{"compound": "Mo2RuRh3Si2", "space_group": "No. 107", "system": "[110] axis strained uniaxially by -2.4%", "method": "GGA-PBEsol", "volume [Å³/atom]": 13.2}